NbBr5 (space group I4/m) | PBE+D3(BJ) | E_f -0.99 eV atom⁻¹; vs experiment: NbBr5 (phase not stated): formation enthalpy -555.8 kJ/mol, or -0.96016 eV/atom (298 K)
ZrBaO2F2 (space group R3m) | PBE | E_f -3.38 eV atom⁻¹
TiZr2C (space group P63/mmc), -0.8% (0001) biaxial strain | PBEsol | volume 16.7 A^3/atom
RuMoN2 (space group P-3m1) | MACE-MPA-0 (machine-learned potential) (remark: doubtful: the cells may differ in a second way, such as a distortion that only some of them made, so their differences needn't come from the stated change) | E_f 0.08 eV atom⁻¹
Zr3CN (space group R-3) | WC | density of states within about 0.2 eV of the Fermi energy 0.730 states/eV per atom
NiTiGeSi (space group Pmn21), applied [001]–[100] shear of +6.75% | PBE | density of states within about 0.2 eV of the Fermi energy 0.327 states/eV per atom | E_strain 5.899 meV/atom | σ_shear 2.102 GPa
Sn4Si4C5Ge3 (space group P3m1) | r2SCAN+rVV10 (remark: doubtful: it includes the strain energy of another functional's geometry) | E_f 0.48 eV atom⁻¹
CdAg3 (space group Pnnm) | PBEsol | distance from Ag to its farthest first-shell neighbor 2.942 angstrom
Ta2I (space group C2/m) | PBEsol | minimum optical phonon frequency ω_min at the Γ point (imaginary modes negative) 38.92 cm^-1
Cu6SeS5 (space group P3m1) | PET-OMat-S (machine-learned potential) | minimum optical phonon frequency ω_min at the Γ point (imaginary modes negative) -28.63 cm^-1
B4PAsSb2 (space group P3m1) | HSE06 | calculated E_gap 0.93 eV
MnPO4 (space group Cmcm), -1% (001) biaxial strain | PBEsol | total magnetic moment per atom 0.67 μ_B/atom
Ge5SiN8 (space group F-43m) | SevenNet-0+D3(BJ) (machine-learned potential) | E_f -0.28 eV atom⁻¹
Sn2ZrBa3O9 (space group P4/mmm) | MACE-MPA-0 (machine-learned potential) | shear modulus (VRH average) 82.36 GPa | Hill-averaged Young's modulus 205.9 GPa | elastic tensor component C11 254.0 GPa | elastic tensor component C12 76.47 GPa | elastic tensor component C13 78.70 GPa | elastic tensor component C33 259.2 GPa
Nb4N (space group Pm-3m) | revTPSS | density of states within about 0.2 eV of the Fermi energy 0.942 states/eV per atom
Ti3MoN2 (space group Imm2), -1.5% uniaxial strain along [010] | PBEsol | calculated E_gap 0.00 eV
Ti2NbCo8Cu (space group Pmm2), -1% biaxial strain in the (001) plane | r2SCAN | volume 11.6 A^3/atom
NbTaLi2O6 (space group C2), uniaxial [010] strain of +1% | WC | calculated E_gap 3.62 eV
Au2CoRh (space group C2/m), lattice parameters set to RhCoPt2 values | PBE | total magnetic moment per atom 0.59 μ_B/atom
SbBa3 (space group Fm-3m) | BLYP (remark: without LO-TO splitting) | ω_max(Γ) 73 cm^-1
MoTl2B2 (space group Imm2) | PET-MAD-S 1.6 (machine-learned potential) | minimum optical phonon frequency ω_min at the Γ point (imaginary modes negative) 20.15 cm^-1
MoW3O12 (space group Pmm2), uniaxial [001] strain of -1.5% | PBEsol (remark: doubtful) | electron effective mass m* 0.22 mₑ
Ni2MnCo2Fe5 (space group P4/mmm), uniaxial [100] strain of -1% | CHGNet 0.3.0 (machine-learned potential) | volume 11.3 A^3/atom
Mo3NbS8 (space group P-6m2), -1.5% (0001) biaxial strain | LDA | density of states within about 0.4 eV of the Fermi energy 0.189 states/eV per atom
hexagonal WO3 (space group P6/mmm) | PBE | shear modulus (VRH average) 115.8 GPa | Hill-averaged Young's modulus 285.6 GPa | elastic tensor component C11 378.4 GPa | elastic tensor component C12 86.22 GPa | elastic tensor component C13 30.00 GPa
SrFCl (space group F-43m) | PET-OMAD-S (machine-learned potential) (remark: without LO-TO splitting) | ω_max(Γ) 229 cm^-1
hexagonal NbB2 | PET-OMat-S (machine-learned potential) | volume 9.4 A^3/atom
GeS, atomically thin sheet | HSE06@PBE | ionization potential (IP) 4.92 eV
GaInSeTe (space group P-6m2), +3.6% axial strain along [11-20] at fixed cross-section | PBE+D3(BJ) | E_strain 6.759 meV/atom | axial stress under uniaxial loading (tensile positive) 2.107 GPa
GeTeO4 (space group Cmmm) | PBE (remark: without LO-TO splitting) | ω_max(Γ) 651 cm^-1
RuSi2 (space group I4/mmm) | PBE | density of states within about 0.2 eV of the Fermi energy 0.638 states/eV per atom | mean Fermi speed 4.773 10⁵ m/s | relative energy (fluorite-type polymorph taken as zero) 7.08 meV/atom
Zn4MnS5 (space group P3m1), -2.4% (11-20) biaxial strain | PBE (remark: doubtful: the gap is so narrow that the bands may be inverted) | hole eff. mass (directional harmonic avg.) 0.676 mₑ